DFT results

collision-limit rate theory on r²SCAN-D4//ωB97X-D3(BJ) gives the gas-phase protolysis Al(CH3)2Cl + (CH3)2NNH2 → Al(CH3N(CH3)NH)(CH3)2 + HCl (remark: the same calculation in ωB97M-V missed its lab check on rates; no saddle was found, and the real rate may be far lower; the pair may be trapped as a complex) a log10 k∞ at 100 °C (upper limit, k∞ in cm³ molecule⁻¹ s⁻¹) of -20.3, a log10 k∞ at 200 °C (upper limit, k∞ in cm³ molecule⁻¹ s⁻¹) of -18.3, a log10 k∞ at 300 °C (upper limit, k∞ in cm³ molecule⁻¹ s⁻¹) of -17.0 and a log10 k∞ at 400 °C (upper limit, k∞ in cm³ molecule⁻¹ s⁻¹) of -16.0.

collision-limit rate theory on ωB97M-V//ωB97X-D3(BJ) predicts that the gas-phase ligand exchange CuCl + Al(N(CH3)2)3 → Cu(N(CH3)2) + Al(N(CH3)2)2Cl (remark: not checked against measurements; no saddle was found, and the real rate may be far lower; the pair may be trapped as a complex) has a log10 k∞ at 100 °C (upper limit, k∞ in cm³ molecule⁻¹ s⁻¹) of -17.7, a log10 k∞ at 200 °C (upper limit, k∞ in cm³ molecule⁻¹ s⁻¹) of -15.5, a log10 k∞ at 300 °C (upper limit, k∞ in cm³ molecule⁻¹ s⁻¹) of -14.1 and a log10 k∞ at 400 °C (upper limit, k∞ in cm³ molecule⁻¹ s⁻¹) of -13.0.

collision theory for hard spheres 5 Å across gives the gas-phase ligand-exchange reaction In(CH3)3 + BH3 → InH(CH3)2 + BH2CH3 (remark: not checked against measurements; no saddle was found, and the real rate may be far lower) a log10 k∞ at 100 °C (upper limit, k∞ in cm³ molecule⁻¹ s⁻¹) of -9.2, a log10 k∞ at 200 °C (upper limit, k∞ in cm³ molecule⁻¹ s⁻¹) of -9.2, a log10 k∞ at 300 °C (upper limit, k∞ in cm³ molecule⁻¹ s⁻¹) of -9.1 and a log10 k∞ at 400 °C (upper limit, k∞ in cm³ molecule⁻¹ s⁻¹) of -9.1.

collision-limit rate theory on PW6B95-D3(BJ)//ωB97X-D3(BJ) predicts that the gas-phase ligand-exchange reaction NbCl5 + AlI3 → NbCl4I + AlClI2 (remark: not checked against measurements; no saddle was found, and the real rate may be far lower) has a log10 k∞ at 100 °C (upper limit, k∞ in cm³ molecule⁻¹ s⁻¹) of -9.8, a log10 k∞ at 200 °C (upper limit, k∞ in cm³ molecule⁻¹ s⁻¹) of -9.7, a log10 k∞ at 300 °C (upper limit, k∞ in cm³ molecule⁻¹ s⁻¹) of -9.7 and a log10 k∞ at 400 °C (upper limit, k∞ in cm³ molecule⁻¹ s⁻¹) of -9.6.